DFT results

Formula & Symmetry & Case & Functional & Result \\
\hline
intermetallic Sr₂CuAl₇ & I4/mmm & - & r2SCAN meta-GGA & calculated band-gap energy 0.00 eV \\
intermetallic OsRh₃₆Sn₂₃ & R3 & non-spin-polarized & r2SCAN meta-GGA & formation energy per atom -0.29 eV per atom \\